Computed values

ZnSnN2 [P21/c]; DFT-r2SCAN; minimum pair distance r_min around Sn sites 2.040 Å
HfSnO4 [P21/c]; DFT-PBEsol; minimum pair distance r_min around Sn sites 2.058 Å